1. GdPaO<sub>4</sub> [R-3m, no. 166]: DFT (r2SCAN) density 9.43 g/cm³, energy above competing phases -176 meV/atom, cohesive energy 7.60 eV/atom
2. Hg<sub>2</sub>Zn<sub>3</sub>O<sub>5</sub> [C2, no. 5]: r²SCAN+rVV10 density 7.99 g/cm³, energy above competing phases 56 meV/atom, cohesive energy 3.20 eV/atom
3. CuGa<sub>2</sub>RhS<sub>5</sub> [P1, no. 1]: DFT (r2SCAN) density 4.42 g/cm³, energy above competing phases -14 meV/atom, cohesive energy 4.04 eV/atom
4. TiTaBi2 [P-1]: r²SCAN+rVV10 density 11.94 g/cm³, energy above competing phases 40 meV/atom, cohesive energy 4.70 eV/atom, states at Fermi level 0.55 per eV per atom